With HSE06+rVV10 on r²SCAN+rVV10 geometries, we obtain for Co single atom on a free-standing 1H-WS2 monolayer with a single O-for-S substitution in the top S layer (where the adatom comes to rest from above, 2D periodic sheet model with 81 atoms) a HOMO energy relative to the vacuum level on the atom's side of -4.41 eV and a lowest unoccupied level relative to vacuum on the atom side of -3.68 eV. Calculations on free-standing monolayer 1H-WSe2 with one W vacancy (laterally periodic 80-atom layer) with HSE06+rVV10 on r²SCAN+rVV10 geometries yield a highest filled level relative to the vacuum (upper face) of -5.41 eV and a lowest empty level relative to the vacuum (upper face) of -4.64 eV. Calculations on free-standing pristine monolayer GaSe with HSE06+rVV10 on r²SCAN+rVV10 geometries yield an ε_HOMO relative to E_vac of -6.45 eV and a lowest unoccupied level relative to vacuum of -3.37 eV. With HSE06+rVV10 on r²SCAN+rVV10 geometries, we obtain for Rh adatom on free-standing 1L 1H-MoS2 with a MoS6 nanopore (one Mo and all six S bonded to it absent) (initial adsorption site, periodic layer of 74 atoms per supercell) a HOMO energy relative to the vacuum level on the atom's side of -6.07 eV and a lowest unoccupied level relative to vacuum on the atom side of -5.51 eV. Calculations on one Li atom on free-standing monolayer h-BN with a 21.8° tilt boundary of pentagons and heptagons, with B-B bonds (where it lands from above, in a periodic sheet of 96 atoms) with r²SCAN+rVV10 (remark: the cell has a second, opposite boundary) yield a HOMO energy relative to the vacuum level on the atom's side of -2.78 eV and a lowest unoccupied level relative to vacuum on the atom side of -1.63 eV. With r²SCAN+rVV10, we obtain for Fe adatom on free-standing 1H-MoS2 monolayer with a MoS_3 vacancy cut from the upper face, one Mo removed with three of its S neighbours (where the adatom comes to rest from above, 2D periodic sheet model with 77 atoms) a HOMO energy relative to the vacuum level on the atom's side of -5.89 eV and a lowest unoccupied level relative to vacuum on the atom side of -5.58 eV. Calculations on one titanium atom on free-standing monolayer 1H-MoTe2 with one molybdenum vacancy (initial adsorption site, periodic layer of 62 atoms per supercell) with HSE06+rVV10 on r²SCAN+rVV10 geometries yield a HOMO energy relative to the vacuum level on the atom's side of -4.74 eV and a lowest unoccupied level relative to vacuum on the atom side of -3.94 eV. With r²SCAN+rVV10, we obtain for lone Bi atom on a substrate-free h-BN monolayer having a single vacancy at an B site (initial adsorption site, periodic layer of 71 atoms per supercell) a HOMO energy relative to the vacuum level on the atom's side of -5.58 eV and a lowest unoccupied level relative to vacuum on the atom side of -1.42 eV. Calculations on one tantalum atom on an unsupported 1T-HfSe2 monolayer with two selenium vacancies, one on each side, at the closest possible distance (initial adsorption site, periodic layer of 46 atoms per supercell) with r²SCAN+rVV10 (remark: the spin state depends on the k-mesh) yield a HOMO energy relative to the vacuum level on the atom's side of -4.78 eV and a lowest unoccupied level relative to vacuum on the atom side of -4.62 eV. Calculations on Na adatom on free-standing single-layer 1H-MoS2 with a 21.8° tilt boundary of 5- and 7-fold rings containing Mo-Mo bonds (initial adsorption site, periodic layer of 120 atoms per supercell) with r²SCAN+rVV10 (remark: the cell has a second, opposite boundary) yield a HOMO energy relative to the vacuum level on the atom's side of -5.12 eV and a lowest unoccupied level relative to vacuum on the atom side of -4.93 eV. With HSE06+rVV10 on r²SCAN+rVV10 geometries, we obtain for one Pd atom on free-standing monolayer h-BN with a single B vacancy whose 3 rim atoms are replaced by O (initial adsorption site, periodic layer of 71 atoms per supercell) a HOMO energy relative to the vacuum level on the atom's side of -5.32 eV and a lowest unoccupied level relative to vacuum on the atom side of -2.13 eV. With r²SCAN+rVV10, we obtain for one Nb atom on free-standing monolayer 1H-WSe2 with one W vacancy (where it lands from above, in a periodic sheet of 80 atoms) a HOMO energy relative to the vacuum level on the atom's side of -4.71 eV and a lowest unoccupied level relative to vacuum on the atom side of -4.40 eV. Calculations on one Ta atom on free-standing monolayer h-BN with a six-atom hole (one ring) (where it lands, in a periodic sheet of 66 atoms) with HSE06+rVV10 on r²SCAN+rVV10 geometries yield a HOMO energy relative to the vacuum level on the atom's side of -5.24 eV and a lowest unoccupied level relative to vacuum on the atom side of -3.20 eV. Calculations on one Zn atom on free-standing monolayer 1T-PtSe2 with two Se vacancies, one in each face and as close as they can be (where it lands, in a periodic sheet of 46 atoms) with HSE06+rVV10 on r²SCAN+rVV10 geometries yield a HOMO energy relative to the vacuum level on the atom's side of -5.48 eV and a lowest unoccupied level relative to vacuum on the atom side of -4.81 eV. With HSE06+rVV10 on r²SCAN+rVV10 geometries, we obtain for Al adatom on free-standing 1H-WSe2 monolayer with a WSe_3 vacancy cut from the upper face, one W removed with three of its Se neighbours (where the adatom comes to rest from above, 2D periodic sheet model with 77 atoms) a HOMO energy relative to the vacuum level on the atom's side of -5.17 eV and a lowest unoccupied level relative to vacuum on the atom side of -4.37 eV. With HSE06+rVV10 on r²SCAN+rVV10 geometries, we obtain for Zn (single atom) / free-standing pristine 1L GaS (initial adsorption site, periodic layer of 64 atoms per supercell) a HOMO energy relative to the vacuum level on the atom's side of -6.09 eV and a lowest unoccupied level relative to vacuum on the atom side of -3.64 eV. With r²SCAN+rVV10, we obtain for one In atom on free-standing monolayer h-BN with a four-atom hole (one N and its three neighbours) (where it lands, in a periodic sheet of 68 atoms) a HOMO energy relative to the vacuum level on the atom's side of -5.89 eV and a lowest unoccupied level relative to vacuum on the atom side of -5.55 eV. With HSE06+rVV10 on r²SCAN+rVV10 geometries, we obtain for one Ta atom on free-standing monolayer 1H-WSe2 with a vacancy of one W and all its six Se neighbours (where it lands, in a periodic sheet of 74 atoms) a HOMO energy relative to the vacuum level on the atom's side of -5.43 eV and a lowest unoccupied level relative to vacuum on the atom side of -5.13 eV. With r²SCAN+rVV10, we obtain for one Co atom on free-standing monolayer 1H-MoSe2 with two Se vacancies, one in each face and as close as they can be (where it lands, in a periodic sheet of 79 atoms) a HOMO energy relative to the vacuum level on the atom's side of -4.80 eV and a lowest unoccupied level relative to vacuum on the atom side of -4.23 eV. With HSE06+rVV10 on r²SCAN+rVV10 geometries, we obtain for one manganese atom on free-standing monolayer 1H-MoTe2 with one molybdenum vacancy (initial adsorption site, periodic layer of 62 atoms per supercell) a HOMO energy relative to the vacuum level on the atom's side of -4.69 eV and a lowest unoccupied level relative to vacuum on the atom side of -3.99 eV. With HSE06+rVV10 on r²SCAN+rVV10 geometries, we obtain for Rh adatom on free-standing 1L 1H-MoSe2 with a MoSe6 nanopore (one Mo and all six Se bonded to it absent) (initial adsorption site, periodic layer of 74 atoms per supercell) a HOMO energy relative to the vacuum level on the atom's side of -5.52 eV and a lowest unoccupied level relative to vacuum on the atom side of -4.76 eV. With r²SCAN+rVV10, we obtain for Fe adatom on a free-standing 1H-MoSe2 monolayer with a V_Se2 column vacancy (top and bottom Se of the same column missing) (initial adsorption site, periodic layer of 79 atoms per supercell) a HOMO energy relative to the vacuum level on the atom's side of -4.84 eV and a lowest unoccupied level relative to vacuum on the atom side of -4.29 eV. With r²SCAN+rVV10, we obtain for isolated Mg atom on a suspended pristine 1T-ZrS2 monolayer (initial adsorption site, periodic layer of 48 atoms per supercell) (remark: the spin state depends on the k-mesh) a HOMO energy relative to the vacuum level on the atom's side of -4.69 eV and a lowest unoccupied level relative to vacuum on the atom side of -4.61 eV. With HSE06+rVV10 on r²SCAN+rVV10 geometries, we obtain for one Mn atom on free-standing pristine monolayer InSe (where it lands, in a periodic sheet of 64 atoms) (remark: the spin state depends on the k-mesh) a HOMO energy relative to the vacuum level on the atom's side of -4.17 eV and a lowest unoccupied level relative to vacuum on the atom side of -3.81 eV.